{"formula": "Ti4Mo2In3C3", "sg": "C2/c", "xc": "r²SCAN", "number of electrons in occupied 5p states per In atom": 2.3, "EF-referenced center of mass of the occupied In 5p partial DOS [eV]": -3.36, "number of electrons in occupied 2p states per C atom": 3.3, "EF-referenced center of mass of the occupied C 2p partial DOS [eV]": -4.43}
{"formula": "CaCuPtO4", "sg": "C2/c", "xc": "r²SCAN", "incompressibility [GPa]": 126}
{"formula": "CaYCuSe3", "sg": "P21/m", "xc": "r²SCAN shifted to the HSE06 gap", "computed E_onset − Eg [eV]": 0.84, "direct absorption onset at α = 10 μm⁻¹ [eV]": 3.27, "α at 589 nm (direct transitions only) [per μm]": 0.36, "ideal solar cell efficiency η (thickness L = 0.5 μm, direct absorption) [%]": 10.7}
{"formula": "FeS6F2", "sg": "P-1", "xc": "HSE", "computed bandgap [eV]": 2.43}
{"formula": "Y2ScSb3", "sg": "C2/m", "xc": "r²SCAN+rVV10", "Bader partial charge averaged over Y sites [e]": 1.72, "Bader partial charge averaged over Sc sites [e]": 1.61, "Bader partial charge averaged over Sb sites [e]": -1.68}
{"formula": "Ba2Pd4GaAs3", "sg": "P-4m2", "xc": "r²SCAN", "ρλ product along the least favorable axis [×10⁻¹⁶ Ω m²]": 42.1}
{"formula": "Sc6SiTe5", "sg": "C2/m", "xc": "r²SCAN", "Bader partial charge averaged over Sc sites [e]": 1.54, "Bader partial charge averaged over Si sites [e]": -2.30, "Bader partial charge averaged over Te sites [e]": -1.39}
{"formula": "Pd4CuSb", "sg": "Cmmm", "xc": "r²SCAN", "N(EF) [per eV per atom]": 0.41}
{"formula": "KS2", "sg": "I-42d", "xc": "r²SCAN+rVV10", "Bader partial charge averaged over K sites [e]": 0.82, "Bader partial charge averaged over S sites [e]": -0.41}
{"formula": "AgFeF4", "sg": "Cmcm", "xc": "r²SCAN+U", "modulus of rigidity [GPa]": 23.2, "Young's modulus E [GPa]": 62.4, "negative ratio of transverse to axial strain": 0.34, "ρ [g/cm³]": 4.83, "modulus of hydrostatic compression [GPa]": 58.6, "Ranganathan–Ostoja-Starzewski anisotropy index": 4.0}
{"formula": "Sc4W2Al3C3", "sg": "C2/c", "xc": "r²SCAN", "number of electrons in occupied 2p states per C atom": 3.3, "EF-referenced center of mass of the occupied C 2p partial DOS [eV]": -3.65}
{"formula": "Ba3InGe", "sg": "Fmmm", "xc": "r²SCAN", "formation energy [eV per atom]": -0.55}
{"formula": "PdGa5", "sg": "P21/m", "xc": "r²SCAN", "free-carrier plasma energy without interband screening [eV]": 5.28, "minimum Drude plasma frequency over polarization directions [eV]": 4.44, "lowest-energy plasmon [eV]": 14.44, "−Re(ε)/Im(ε) at a wavelength of 633 nm": 0.07, "solar-weighted absorptance of an optically thick sample [%]": 30, "visible light transmittance of a 10 nm film [%]": 11}
{"formula": "LaPtZn2Al", "sg": "Imm2", "xc": "r²SCAN", "reflectivity (450 nm) [%]": 51, "reflectivity (550 nm) [%]": 55, "reflectivity (633 nm) [%]": 62, "reflectivity (650 nm) [%]": 65}
{"formula": "Ba6ZrO8", "sg": "Fm-3m", "xc": "r²SCAN", "E(VB) − E(VB−1) [eV]": 0.00}
{"formula": "Y3Cu2", "sg": "P4/mbm", "xc": "r²SCAN", "real part of the dielectric function at 633 nm": -9.1, "imaginary part of the relative permittivity at 633 nm": 14}
{"formula": "Ba3AsBr2", "sg": "Immm", "xc": "r²SCAN+rVV10", "ρλ product along the least favorable axis [×10⁻¹⁶ Ω m²]": 37.7}
{"formula": "YAgOSe", "sg": "P4/nmm", "xc": "r²SCAN", "m* of holes parallel to the (001) plane [m₀]": 0.55, "hole effective mass along c [m₀]": 1.5}
{"formula": "CaIrInSn", "sg": "Cmc21", "xc": "r²SCAN", "real part of the dielectric function at 633 nm": -0.15, "imaginary part of the relative permittivity at 633 nm": 12}
{"formula": "La2Sc2Ge2C", "sg": "I4/mmm", "xc": "r²SCAN", "modulus of rigidity [GPa]": 52.8, "Young's modulus E [GPa]": 128, "negative ratio of transverse to axial strain": 0.21, "ρ [g/cm³]": 5.39, "modulus of hydrostatic compression [GPa]": 72.9, "Ranganathan–Ostoja-Starzewski anisotropy index": 0.67}
{"formula": "KCaRuCl6", "sg": "P-31c", "xc": "r²SCAN+rVV10", "valence-band separation Ev1 − Ev2 within the VBM spin channel [eV]": 0.00}
{"formula": "C7H7NO2", "sg": "P21", "xc": "r²SCAN+rVV10", "energy above the ground-state hull [meV/atom]": 169, "cohesive energy of the solid [eV per atom]": 5.05, "ρ [g/cm³]": 1.54}
{"formula": "KTbGeS4", "sg": "P21", "xc": "r²SCAN+rVV10", "incompressibility [GPa]": 30}
{"formula": "Sr3Pd3Al2", "sg": "Pnma", "xc": "r²SCAN", "ωp [eV]": 2.11, "√⟨v_F²⟩ [×10⁵ m/s]": 3.29, "product of resistivity and mean free path [×10⁻¹⁶ Ω m²]": 39.5, "minimum plasma frequency [eV]": 1.67, "largest principal plasma frequency [eV]": 2.77, "electrical resistivity times electron mean free path (ρ·λ) for transport along the best axis [×10⁻¹⁶ Ω m²]": 24.5}
{"formula": "Sr2CaAg3Bi4", "sg": "P-4m2", "xc": "r²SCAN+rVV10", "N(EF) [per eV per atom]": 0.14}
{"formula": "LuPdGe", "sg": "Imm2", "xc": "r²SCAN", "average QTAIM atomic volume of Lu [Å³]": 14.5, "average QTAIM atomic volume of Pd [Å³]": 21.2, "average QTAIM atomic volume of Ge [Å³]": 19.7}
{"formula": "Mg2Au4ZnAl", "sg": "R-3m", "xc": "r²SCAN", "N(EF) [per eV per atom]": 0.26}
{"formula": "SrPdCu", "sg": "Imma", "xc": "r²SCAN", "remark": "metallic, and in good metals electrons carry most of the heat", "Pugh's ductility index (B/G)": 2.67, "longitudinal acoustic velocity [km s⁻¹]": 3.92, "transverse elastic wave velocity vt [km s⁻¹]": 1.96, "vm [km s⁻¹]": 2.19, "Debye temp. [K]": 243, "minimum lattice thermal conductivity κ_min [W/(m K)]": 0.60}
{"formula": "Cr2MnNi9", "sg": "P4/mmm", "xc": "r²SCAN", "Cr 3d PDOS at EF (states/eV/Cr atom)": 1.71, "Mn 3d PDOS at EF (states/eV/Mn atom)": 0.25, "Ni 3d PDOS at EF (states/eV/Ni atom)": 0.88}
{"formula": "YCu4P2", "sg": "P42/mnm", "xc": "r²SCAN", "NN Cu–P separation [Å]": 2.32, "NN Y–P separation [Å]": 2.88}
{"formula": "YCu4Si2", "sg": "Cmmm", "xc": "r²SCAN", "average QTAIM atomic volume of Y [Å³]": 14.8, "average QTAIM atomic volume of Cu [Å³]": 13.3, "average QTAIM atomic volume of Si [Å³]": 16.6}
{"formula": "Co3Ir", "sg": "I4/mmm", "xc": "r²SCAN", "N(EF) including spin-orbit coupling [per eV per atom]": 0.76, "cohesive energy per atom with spin-orbit coupling (SOC) [eV per atom]": 5.04}